DFT results

Cs₂HgS₂ (Pbam), (010) in-plane biaxial strain of +2.4% by DFT (LDA) → volume 33 Å³ per atom